Calculated properties

Formula & System & Theory & Remark & Mean tilt of the tails from the surface normal [degrees] \\
\hline
bare monoclinic ZrO2(-111) & ordered monolayer of the thiol C6H5F9S (R-SH → RS* + H*, R = 1H,1H,2H,2H-perfluorohexyl, H* on a surface anion), 3.38 molecules per nm², 3 per cell & rev-vdW-DF2 & this kind of calculation missed its lab check; such tilts were far too large; protons moved, so the layer isn't quite the equation's product & 40 \\